Q: What does HSE06-D3(BJ)//r2SCAN+rVV10 give for a neutral Si atom on Ge's site in unpassivated, adsorbate-free Ge(001) surface, 2×1 (1.28 nm² supercell) (remark: r2SCAN+rVV10 missed its lab check)?
A: The ΔE_seg (L9 → L6), <0 favourable is 0.00 eV.

Task: estimate the RPBE//r2SCAN+rVV10 result for a neutral As atom on Si's site in Cl-covered Si(001)-2×1 (2.36 nm² supercell) (remark: r2SCAN+rVV10 missed its lab check).
Answer: ΔE_seg (L9 → L6), <0 favourable 0.01 eV and segregation energy from the ninth atomic layer to the top atomic layer, with that site's Cl gone to the gas as ½ Cl2 (negative if favourable) 0.41 eV

Task: estimate the RPBE//r2SCAN+rVV10 result for a neutral Bi atom on Si's site in Cl-covered Si(001)-2×1 (2.36 nm² supercell) (remark: r2SCAN+rVV10 missed its lab check).
Answer: ΔE_seg (L9 → L6), <0 favourable 0.00 eV and segregation energy from the ninth atomic layer to the top atomic layer, with that site's Cl gone to the gas as ½ Cl2 (negative if favourable) -0.50 eV

Task: estimate the r2SCAN+rVV10 result for a neutral Pb atom on Si's site in unpassivated, adsorbate-free Si(001) surface, 2×1 (2.36 nm² supercell) (remark: this method missed its lab check).
Answer: ΔE_seg (L9 → L6), <0 favourable -0.03 eV

Q: What does RPBE//r2SCAN+rVV10 give for a neutral C atom on Si's site in H-terminated Si(001)-(2×1) under +3.0% in-plane strain (2.51 nm² supercell) (remark: r2SCAN+rVV10 missed its lab check)?
A: The ΔE_seg (L9 → L6), <0 favourable is -0.03 eV.

Q: What does RPBE//r2SCAN+rVV10 give for a neutral Sb atom on Si's site in unpassivated, adsorbate-free Si(001) surface, 2×1 (2.36 nm² supercell) (remark: r2SCAN+rVV10 missed its lab check)?
A: The ΔE_seg (L9 → L6), <0 favourable is -0.12 eV.

Task: estimate the RPBE//r2SCAN+rVV10 result for a neutral C atom on Ge's site in unpassivated, adsorbate-free Ge(001) surface, 2×1 (1.28 nm² supercell) (remark: r2SCAN+rVV10 missed its lab check).
Answer: ΔE_seg (L9 → L6), <0 favourable -0.06 eV

Q: What does RPBE//r2SCAN+rVV10 give for a neutral P atom on Ge's site in clean Ge(001)-2×1 (1.28 nm² cell) (remark: r2SCAN+rVV10 missed its lab check)?
A: The ΔE_seg (L9 → L6), <0 favourable is -0.13 eV.

Q: What does HSE06-D3(BJ)//r2SCAN+rVV10 give for a neutral P atom on Si's site in Br-covered Si(001)-2×1 (2.36 nm² supercell) (remark: r2SCAN+rVV10 missed its lab check; its electronic state is in doubt)?
A: The ΔE_seg (L9 → L6), <0 favourable is 0.01 eV and the segregation energy from the ninth atomic layer to the top atomic layer, with that site's Br gone to the gas as ½ Br2 (negative if favourable) is 0.61 eV.

Q: What does RPBE//r2SCAN+rVV10 give for a neutral Sn atom on Si's site in clean Si(001)-2×1, strained by −3.0% in its plane (2.22 nm² cell) (remark: r2SCAN+rVV10 missed its lab check)?
A: The ΔE_seg (L9 → L6), <0 favourable is -0.03 eV.

Q: What does r2SCAN+rVV10 give for a neutral Ga atom on Ge's site in unpassivated, adsorbate-free Ge(001) surface, 2×1 (1.28 nm² supercell) (remark: this method missed its lab check; may include the trapping of the dopant's carrier)?
A: The ΔE_seg (L9 → L6), <0 favourable is -0.01 eV.

Task: estimate the HSE06-D3(BJ)//r2SCAN+rVV10 result for a neutral As atom on Ge's site in H-covered Ge(001)-2×1 (1.28 nm² cell) (remark: r2SCAN+rVV10 missed its lab check).
Answer: ΔE_seg (L9 → L6), <0 favourable 0.00 eV and segregation energy from the ninth atomic layer to the top atomic layer, with that site's H gone to the gas as ½ H2 (negative if favourable) -1.09 eV

Task: estimate the rev-vdW-DF2//r2SCAN+rVV10 result for a neutral B atom on Ge's site in H-covered Ge(001)-2×1 (1.28 nm² supercell) (remark: r2SCAN+rVV10 missed its lab check).
Answer: ΔE_seg (L9 → L6), <0 favourable 0.01 eV and segregation energy from the ninth atomic layer to the top atomic layer, with that site's H gone to the gas as ½ H2 (negative if favourable) 0.88 eV

Q: What does r2SCAN+rVV10 give for a neutral In atom on Si's site in Cl-covered Si(001)-2×1 (2.36 nm² cell) (remark: this method missed its lab check)?
A: The ΔE_seg (L9 → L6), <0 favourable is -0.03 eV and the segregation energy from the ninth atomic layer to the top atomic layer, with that site's Cl gone to the gas as ½ Cl2 (negative if favourable) is 1.09 eV.

Q: What does HSE06-D3(BJ)//r2SCAN+rVV10 give for a neutral Al atom on Ge's site in unpassivated, adsorbate-free Ge(001) surface, 2×1 (1.28 nm² supercell) (remark: r2SCAN+rVV10 missed its lab check; may include the trapping of the dopant's carrier)?
A: The ΔE_seg (L9 → L6), <0 favourable is -0.02 eV.